gas-phase ion-pair formation e⁻ + SnCl(OMe) → Sn(OMe)⁺ + Cl⁻ + e⁻
functional: r²SCAN-D4//ωB97X-D3(BJ)
remark: not checked against measurements
thermochemical threshold at 0 K: 7.12 eV

S on Se's site in free-standing monolayer MoSSe (Janus 2H)
functional: HSE
equilibrium charge state at midgap: 0.00 e
single stable charge state: 0.00 e

CH3NH* → CH3* + NH* on Si-terminated PtSi(011) (b < a < c)
functional: harmonic transition-state theory on optB88-vdW//rev-vdW-DF2
remark: the same calculation in rev-vdW-DF2 missed its lab check on barriers
log10 of the forward rate constant in s⁻¹ at 200 °C: -14.8
log10 of the forward rate constant in s⁻¹ at 300 °C: -10.0
log10 of the forward rate constant in s⁻¹ at 400 °C: -6.6

a-SiO2 with an OH site density of 4.1 sites/nm², reaction O-H* + Ru(EtCp)2 → O-Ru(EtCp)* + EtCpH (Ru(EtCp)2 = bis(ethylcyclopentadienyl)ruthenium) at a full inhibitor layer of methanesulfonic acid (bound by MeSO3H + OH* → CH3SO3* + H2O; 3.4 per nm²), less one molecule per cell,, 1.45 nm² periodic slab, gas held at 10 Pa
functional: transition-state theory on r²SCAN+rVV10
remark: not checked against measurements; from a constrained structure, not a true saddle; one patch of a glass that a learned potential made; the slab has a lower form; with estimated vibrations
Arrhenius parameter Ea for the rate constant from the adsorbed state at 250 °C: 2.92 eV
log10 of the prefactor of the reaction from the adsorbed state in s⁻¹ at 250 °C: 11.1
common logarithm of the forward reaction rate coefficient (per second, from the adsorbed state) at 250 °C: -17.0
log10(k_rev/s⁻¹) at 250 °C: 3.9
log10 of the probability of reaction per gas-surface collision at 250 °C: -28.0

CH3O on Si-terminated Mo5Si3(110)
functional: r²SCAN+rVV10//rev-vdW-DF2
remark: the same calculation in rev-vdW-DF2 missed its lab check
E_f [CH4(g)/H2O(g)/H2(g) reference]: -0.05 eV

zinc-blende indium phosphide, gold-for-indium substitution (Au_In), μ_tot(q = +1) = 3 μB, μ_tot(q = 0) = 2 μB
functional: HSE06 + one-dimensional multiphonon theory
remark: the spin is unsure; such values missed their lab check badly, and real capture can be far faster
hole trapping cross-section at 300 K, direct multiphonon mechanism, trap charge 0 before capture: 1.2e-14 cm²
hole trapping cross-section at 150 K, direct multiphonon mechanism, trap charge 0 before capture: 1.4e-14 cm²
hole trapping cross-section at 450 K, direct multiphonon mechanism, trap charge 0 before capture: 1e-14 cm²
hole capture coefficient Cp at 300 K by direct multiphonon capture, initial charge state 0: 1.7e-07 cm³/s
local Arrhenius activation energy of the cross-section for capturing a hole at charge 0, near 300 K: -0.01 eV

a-TiO2 with an OH site density of 4.1 sites/nm², bis(ethylcyclopentadienyl)ruthenium adsorbed on a full inhibitor layer of (dimethylamino)trimethylsilane (bound by SiMe3(NMe2) + H* → SiC3H9* + C2H7N; 3.4 per nm²), less one molecule per cell,, 1.46 nm² surface unit cell
functional: transition-state theory on optB88-vdW//r²SCAN+rVV10
remark: not checked against measurements; one patch of a glass that a learned potential made; with estimated vibrations
activation energy for molecular desorption from the Arrhenius equation at 250 °C: 1.10 eV
log10 of the rate coefficient for molecular desorption in s⁻¹ at 150 °C: 5.1
log10 of the rate coefficient for molecular desorption in s⁻¹ at 250 °C: 7.7
log10 of the rate coefficient for molecular desorption in s⁻¹ at 350 °C: 9.3

reaction WCl3(NH2)(g) + e⁻ → WCl3⁺(g) + NH2(g) + 2e⁻
functional: ωB97M-V//ωB97X-D3(BJ)
remark: not checked against measurements; a ground state's spin is unsure
thermochemical threshold at 0 K: 11.90 eV